- Ca8Pt2In in C2/m: DFT-r2SCAN NN Ca–Pt separation 2.99 angstrom, NN Ca–In separation 3.31 angstrom
- PdAl6Ge2 in P-62m, hexagonal: DFT-r2SCAN NN Al–Ge separation 2.55 angstrom, NN Pd–Al separation 2.57 angstrom
- Rb2PtI4Cl2 in C2/m, monoclinic: r²SCAN+rVV10 NN Pt–Cl separation 2.35 angstrom, NN Pt–I separation 2.69 angstrom, NN Rb–Cl separation 3.34 angstrom
- W2CuAl5 in P4/mmm, tetragonal: DFT-r2SCAN smallest aluminum–aluminum separation d_min 2.66 angstrom, NN W–Al separation 2.66 angstrom, NN W–Cu separation 2.66 angstrom
- Cs2Ca2NpO6 in C2/m: r²SCAN+U NN Np–O separation 2.08 angstrom, NN Ca–O separation 2.37 angstrom, NN Cs–O separation 3.02 angstrom
- Hg5At2 in C2/m, monoclinic: r²SCAN+rVV10 smallest mercury–mercury separation d_min 2.65 angstrom, NN Hg–At separation 2.85 angstrom
- CsK2PbCl5 in Immm, orthorhombic: r²SCAN+rVV10 NN Pb–Cl separation 2.73 angstrom, NN K–Cl separation 3.04 angstrom, NN Cs–Cl separation 3.80 angstrom
- AgMnO3 in P4/mbm, tetragonal: r²SCAN+U NN Mn–O separation 1.81 angstrom, NN Ag–O separation 2.21 angstrom
- Eu2ZnVO2S2 in P3m1, trigonal: DFT-r2SCAN NN Zn–O separation 1.89 angstrom, NN V–O separation 1.92 angstrom, NN Eu–O separation 2.34 angstrom, NN Zn–S separation 2.39 angstrom, NN V–S separation 2.45 angstrom
- Au6ZnIn in Fmmm, orthorhombic: DFT-r2SCAN NN Au–Zn separation 2.76 angstrom, smallest gold–gold separation d_min 2.81 angstrom, NN Au–In separation 2.87 angstrom
- La4Ir2Ge in I-42d, tetragonal: DFT-r2SCAN NN La–Ir separation 2.81 angstrom, NN La–Ge separation 3.03 angstrom
- Ca3Ni8Cu in R-3m, rhombohedral: DFT-r2SCAN smallest nickel–nickel separation d_min 2.38 angstrom, NN Ni–Cu separation 2.54 angstrom, NN Ca–Ni separation 2.86 angstrom
- ScNpTiO6 in P4_2nm, tetragonal: DFT-r2SCAN NN Ti–O separation 1.89 angstrom, NN Sc–O separation 2.08 angstrom, NN Np–O separation 2.11 angstrom
- Ca3MgAl in Pm-3m, cubic: DFT-r2SCAN NN Ca–Al separation 3.28 angstrom, NN Ca–Mg separation 3.46 angstrom, smallest calcium–calcium separation d_min 3.57 angstrom
- Y3Sc7 in C2/m: DFT-r2SCAN NN Y–Sc separation 3.33 angstrom, smallest scandium–scandium separation d_min 3.35 angstrom
- Ta2Fe in I4/mmm: DFT-r2SCAN NN Ta–Fe separation 2.67 angstrom
- CaMgAg4 in F-43m: DFT-r2SCAN smallest silver–silver separation d_min 2.78 angstrom, NN Mg–Ag separation 3.27 angstrom, NN Ca–Ag separation 3.28 angstrom
- MnIn2HfO6 in R3, rhombohedral: r²SCAN+U NN Hf–O separation 2.04 angstrom, NN In–O separation 2.12 angstrom, NN Mn–O separation 2.12 angstrom
- ScInCrCl6 in C2: r²SCAN+U+rVV10 NN Cr–Cl separation 2.40 angstrom, NN Sc–Cl separation 2.44 angstrom, NN In–Cl separation 3.04 angstrom
- LaMg2AuIn in I4mm, tetragonal: DFT-r2SCAN NN Au–In separation 2.74 angstrom, NN Mg–Au separation 2.74 angstrom, NN La–In separation 3.44 angstrom
- CuMgO2 in I4_1/amd, tetragonal: DFT-r2SCAN NN Cu–O separation 2.01 angstrom, NN Mg–O separation 2.01 angstrom
- La3AgAl3Si2 in P-62m: DFT-r2SCAN NN Ag–Al separation 2.81 angstrom, NN Al–Si separation 2.86 angstrom, NN La–Ag separation 3.03 angstrom
- EuPd3B in Pm-3m, cubic: DFT-r2SCAN NN Pd–B separation 2.17 angstrom, NN Eu–Pd separation 3.07 angstrom
- Tl2BaSn2Se4 in C2/m: r²SCAN+rVV10 NN Sn–Se separation 2.66 angstrom, NN Ba–Se separation 3.20 angstrom, NN Tl–Se separation 3.23 angstrom
- Fe4Co3 in R-3m, rhombohedral: DFT-r2SCAN NN Fe–Co separation 2.43 angstrom
- Pt2CuSn in Pmmn: DFT-r2SCAN NN Pt–Cu separation 2.73 angstrom, NN Pt–Sn separation 2.75 angstrom
- BaPdPtGa5 in Imm2: DFT-r2SCAN NN Pd–Ga separation 2.38 angstrom, NN Pt–Ga separation 2.41 angstrom, NN Ba–Ga separation 3.46 angstrom
- La2MgIrO6 in R-3: DFT-r2SCAN NN Ir–O separation 2.01 angstrom, NN Mg–O separation 2.04 angstrom, NN La–O separation 2.40 angstrom
- Y2NiRhB2N2 in P-4m2, tetragonal: DFT-r2SCAN NN B–N separation 1.48 angstrom, NN Ni–B separation 2.15 angstrom, NN Rh–B separation 2.15 angstrom, NN Y–N separation 2.33 angstrom
- LaCeO2Br2 in P4mm, tetragonal: r²SCAN+rVV10 NN Ce–O separation 2.37 angstrom, NN La–O separation 2.39 angstrom, NN Ce–Br separation 3.27 angstrom, NN La–Br separation 3.27 angstrom
- AgAl5Po8 in C2, monoclinic: r²SCAN+rVV10 NN Al–Po separation 2.67 angstrom, NN Ag–Po separation 2.83 angstrom
- Y8CoIr2 in C2/m, monoclinic: DFT-r2SCAN NN Y–Co separation 2.63 angstrom, NN Y–Ir separation 2.79 angstrom